We ran GGA-PBEsol on the (11-20) surface of SrLa [P-6m2] (5.8 Å film) and found that its mean distance to the nearest neighbour is 3.654 Å, its distance between the film's outermost nuclei is 4.563 Å and its shortest distance between two atoms is 3.337 Å.

When the (100) surface of VOTe [Cmmm] (9.6 Å film) is calculated with GGA-PBE, the work function is 5.02 eV.

When ordered CdS0.25Se0.5Te0.25 [Pm] is calculated with PBE0, the calculated widest gap near the Fermi level is 1.954 eV and the calculated gap between filled and empty levels is 1.954 eV.

We ran GGA-PBEsol on In_Li in LiFeAs [P4/nmm] (on 1 of 8 sublattice sites) and found that its density of states within about 0.4 eV of the Fermi level is 0.613 states/eV per atom, its net spin moment of the cell is 0.020 μB and its largest spin moment on one atom is 0.003 μB.